Calculated properties

Within TASK, V_O near the orthorhombic HfO$_{2}$(100)/amorphous SiO$_{2}$ interface (a-SiO$_{2}$ side, 1.9 Å from interface 1, site with 2 Si nearest neighbors) (remark: one site in one model; shallow levels aren't counted; the defect moves or rebonds away from this site) is found to have a stable charge with the Fermi level at the VBM of orthorhombic HfO2 of 2 e and a stable charge with the Fermi level at the CBM of orthorhombic HfO2 of 0.00 e.